Computed values

formula; symmetry; case; method; remark; result
Si(100)-p(2×2) (clean, buckled dimers); -; Si atom (bonded to 3 H and N) of intact adsorbed SiH3(NEt2), at a coverage of 0.85/nm²; r2SCAN ΔSCF on r2SCAN+rVV10 geometries; "its lab check passed, but had no case like this; at best metastable, as a reacted form is lower"; "Si 2p3/2 core ionization energy (relative to the vacuum level of the surface with no adsorbate, calibrated using one experimental peak) 106.21 eV; Si 2p3/2 chemical shift referenced to the substrate's own Si 2p3/2 line 1.96 eV; Si 2p3/2 CLS in the initial-state approximation, relative to the substrate peak 0.95 eV; Si 2p3/2 core-level shift from the substrate line (final-state part only) 1.01 eV"
CH₃CHNHCH₃* → CH₃CNHCH₃* + H* on Ni/Si-terminated NiSi(111); -; -; r2SCAN+rVV10//rev-vdW-DF2; not checked against measurements; reaction energy relative to isolated adsorbed species, without coadsorbate interactions -0.25 eV
unsupported 5-cation-layer slab model of the rutile (P42/mnm) TiO₂ (101) surface; -; bare surfaces; r2SCAN+rVV10; "not checked against measurements; the k-mesh can miss a band edge"; electron affinity from the bulk CBM, averaged over both surfaces 4.59 eV
clean Al(111); -; C atom (bonded to H and 2 C) of intact adsorbed acetylacetone (enol), at a coverage of 0.91/nm²; PBEsol ΔSCF on r2SCAN+rVV10 geometries; its lab check passed, but had no case like this; C 1s core-level binding energy (CLBE, Fermi-level reference, aligned to one measured peak) 284.21 eV
reaction Mo((CH3)3CN)2(N(CH3)2)2* → Mo((CH3)3CN)2(CH3NCH2)(N(CH3)2)* + H* on Mo(110) precovered with 2.3 (CH3)3CN per nm²; -; slab cell with a surface area of 1.75 nm²; optB88-vdW//rev-vdW-DF2; the same calculation in rev-vdW-DF2 missed its lab check on clean surfaces' barriers; "barrier height from the adsorbed reactant to the transition state 0.43 eV; apparent activation energy relative to the gas-phase reactant -1.30 eV; transition-state destabilization relative to the clean surface, both energies referenced to the gas (positive = less stable) 2.90 eV"
rutile TiO₂ with 2 Ti replaced by In and 2 by Ta in a supercell of 8 formula units; -; lowest arrangement found, stress-free, space group Ima2; DFT-PBEsol; not checked against measurements; calculated band-gap energy 2.23 eV
the gas-phase dissociative ionization e⁻ + WOF4(AsH3) → WF4(AsH3) + O⁺ + 2 e⁻; -; -; r2SCAN-D4//ωB97X-D3(BJ); not checked against measurements; Eth (thermochemical, 0 K) 21.20 eV
amorphous InGaZnO4 of low density (5.53 g/cm³); -; O atom (bonded to 2 In and 1 Ga at 1.85 to 2.06 Å), defect-free, quenched sample 5; HSE06 on r2SCAN geometries; "such values missed their lab check; a learned potential made the glass"; ¹⁷O quadrupole coupling constant (C_Q) 4.43 MHz
[Zr(C₂H₂O₃)(OH)₂(H₂O)₃](aq); -; "pentagonal bipyramidal, singlet, ligand bound by 1 alcohol O and 1 carboxyl O; ligand, in any protonation state: glycolate"; B3LYP-D4/C-PCM with 12 explicit outer waters; -; "mean bond length from Zr to the ligand's alcohol O 2.088 Å; mean zirconium–carboxyl oxygen bond length 2.181 Å; mean Zr–OH bond distance 2.063 Å; average Zr–OH₂ bond length 2.313 Å; no. of H-bonds donated to outer H₂O 7; count of accepted hydrogen bonds from outer-sphere water 6"
gaseous Ta(NtBu)Br2⁻; -; singlet, anion of: dibromo(tert-butylimido)tantalum; ωB97X-D3(BJ); a ground state's spin is unsure; zero-point energy EZP 3.474 eV
fluorine-doped TiO₂ anatase (4 F in place of oxygen and 1 vacant titanium site in 8 formula units); -; stress-free P2 structure, lowest-energy arrangement identified, parent anatase axes, a ≤ b; DFT-PBEsol; not checked against measurements; "unit-cell dimension a 3.809 Å; lattice parameter b 3.809 Å; c-axis lattice constant 9.388 Å; V per formula unit 34.04 Å3; max(abs(α − 90°), abs(β − 90°), abs(γ − 90°)) 0.4 degrees"
single Pt adatom on uncoated TiN(100); -; -; transition-state theory on RPBE with r2SCAN+rVV10's prefactor; "the same calculation in r2SCAN+rVV10 missed its lab check on barriers; the program warned about an electronic state"; "hopping rate per path in the easiest direction at 25 °C 4.1e+09 s⁻¹; hopping rate per path in the easiest direction at 100 °C 1.3e+10 s⁻¹; hopping rate per path in the easiest direction at 250 °C 4.6e+10 s⁻¹"
amorphous In-Ga-Zn oxide (In:Ga:Zn = 1:1:2); -; "In atom (neighbours O at 2.07, 2.11 and 2.17 Å; nearest metal Zn at 2.95 Å; 1.64 Å from the defect) with the most spin in its sphere at an O vacancy (charge +1; the missing O was bonded to 1 In, 1 Ga and 2 Zn; nearest metals In at 1.6 Å, Zn at 2.3 Å, Zn at 2.5 Å, Ga at 2.7 Å and Zn at 3.5 Å)"; HSE06 on r2SCAN geometries; "a learned potential made the glass; this form is never the stable one in HSE06"; "s-channel spin population in the atom's projector augmented-wave sphere 0.192 electrons; p-orbital spin population in the atom's PAW sphere 0.114 electrons; d spin density integrated over the atom's PAW sphere -0.003 electrons"
amorphous HfO2 with 6.7 OH per nm²; -; full inhibitor layer of methanesulfonic acid (bound by MeSO3H + OH* → CH3SO3* + H2O), 1.19 nm² cell, 4.2 molecules per nm²; r2SCAN+rVV10; one patch of a glass that a learned potential made; "mean d(O-Hf) of the bonds to the surface 2.30 Å; mean d(S-Hf) of the bonds to the surface 3.12 Å; mean Bader charge summed over the atoms of a molecule's largest adsorbed fragment -0.78 e; change in the cell's dipole moment from the uninhibited surface (positive if its positive end points outward) 0.16 e Å"
antiperovskite La3InN; Pm-3m; r2SCAN structure; LAK + Boltzmann transport with a constant mean free path; "the same calculation in r2SCAN missed its lab check; without dispersion, so weakly bound layers or chains may lie too far apart"; "apparent carrier concentration from the magnitude of the mean Hall coefficient at 295 K 1.27 ×10²² cm⁻³; Hall mobility per nm of mean free path at 295 K 1.91 cm2/V·s"
single gas-phase pair of neutral Br and Cd atoms; -; lowest electronic state found, relative to the separated-atom limit; scalar-relativistic PBE0; not checked against measurements; "interaction energy at a separation of 0.3 Å 10110.1 eV; interaction energy at a separation of 0.35 Å 6836.1 eV; interaction energy at a separation of 0.4 Å 4849.8 eV; interaction energy at a separation of 0.45 Å 3420.4 eV; interaction energy at a separation of 0.5 Å 2453.0 eV; interaction energy at a separation of 0.6 Å 1372.8 eV"